[HSE06 on r²SCAN geometries] amorphous InGaZnO4 of low density (5.24 g/cm³), O atom (bonded to 1 In, 1 Ga and 1 Zn; 3.53 Å from the defect) at an O vacancy (charge 0; the missing O was bonded to 1 In and 2 Zn; nearest metals In at 1.7 Å, Zn at 1.7 Å, Zn at 2.9 Å, Ga at 3.1 Å and Ga at 3.3 Å) (remark: such values missed their lab check; a learned potential made the glass): ¹⁷O quadrupole coupling C_Q (eQV_zz/h) = 5.68 MHz